Calculated properties

With GGA-PBEsol, we obtain for Ga4PAs2Sb in Cm a mean distance from the Ga site to its 4 nearest neighbours of 2.479 Å.
Calculations on As1 Ga4 P2 Sb1 in Cm, No. 8 with GGA-PBE yield a mean distance from the Ga site to its 4 nearest neighbours of 2.491 Å.